Calculations on Na2AgAuF8 [No. 69] with HSE03 (remark: doubtful: it includes the strain energy of another functional's geometry) yield an energy of mixing from NaAgF4 and NaAuF4 in the I4/mcm structure of 0.696 meV/atom.